Calculated properties

compound & space group & case & method & remark & result \\
\hline
Co-Cu compound Co$_{3}$Cu & Pm-3m & (111) slab, 6.1 Å film & DFT (PBE) & doubtful & spin polarization near the Fermi level -80.59 % \\
CoAgIr & Imm2 & (100) surface, 4.0 Å film & DFT (PBEsol) & doubtful & spin polarization near the Fermi level -54.85 % \\
Fe (elemental iron) & - & film, in (001) orientation,, about 8 Å thick, with Co for the outermost Fe & DFT (PBE) & - & spin polarization near the Fermi level -59.37 %; largest atomic spin magnetic moment 2.480 μB \\
FeCl$_{2}$ (iron(II) chloride) & P4$_{2}$/mnm & (100) slab, 8.9 Å film & DFT (PBE) & not the ground state & spin polarization near the Fermi level -100 %; largest atomic spin magnetic moment 3.456 μB \\
Pd-Ni compound PdNi$_{2}$ & P-3m1 & - & DFT (PBEsol) & - & spin polarization near the Fermi level -62.07 %; largest atomic spin magnetic moment 0.718 μB \\
ThCr2Si2-type CeNi$_{2}$As$_{2}$(100) slab & - & 8.0 Å film & DFT (PBEsol) & - & spin polarization near the Fermi level 49.93 %; largest atomic spin magnetic moment 0.577 μB \\
NiAs-type CrSb & P63/mmc & (10-10) surface, 10.4 Å film & DFT (PBE) & doubtful: a reported test of magnetic order or of stability may not show what is said of it & spin polarization near the Fermi level 45.71 % \\
SbVSe$_{4}$ & P2/m & 2D sheet, 1 layer & PBE+D3(BJ) & doubtful & spin polarization near the Fermi level 38.07 %; largest atomic spin magnetic moment 1.218 μB \\
Fe-Pt-Co compound Fe$_{2}$PtCo & Pmmm & (110) slab, 6.3 Å film & DFT (PBEsol) & doubtful & spin polarization near the Fermi level -63.91 % \\
half-Heusler NiMnSb & F-43m & - & AM05 & doubtful: the average over energy may be far from the value at the Fermi level itself, and can even change the other way & spin polarization near the Fermi level 63.72 % \\
Ag & - & (001) film, about 10 Å thick, with Ir for the outermost Ag & DFT (PBE) & - & spin polarization near the Fermi level -55.06 %; largest atomic spin magnetic moment 1.203 μB \\
Nb2WVO8 & Cmm2 & (010) surface, 6.8 Å film & DFT (PBEsol) & not the ground state & spin polarization near the Fermi level -22.09 %; largest atomic spin magnetic moment 1.263 μB \\
L12 Ni$_{3}$Fe(111) slab & - & 6.0 Å film & DFT (LDA) & doubtful & spin polarization near the Fermi level -56.26 % \\
Mn-Pd-Zn compound MnPd$_{4}$Zn & P2$_{1}$/m & (010) slab, 8.3 Å film & DFT (PBE) & not the ground state; doubtful & spin polarization near the Fermi level -3.04 % \\
thorium cobalt silicide (ThCo$_{2}$Si$_{2}$) & I4/mmm & - & DFT (r2SCAN) & doubtful: the average over energy may be far from the value at the Fermi level itself, and can even change the other way & spin polarization near the Fermi level 22.22 % \\
Co-Pd compound CoPd$_{3}$ & Pm-3m & (111) slab, 8.9 Å film & AM05 & - & spin polarization near the Fermi level -73.64 %; largest atomic spin magnetic moment 2.147 μB \\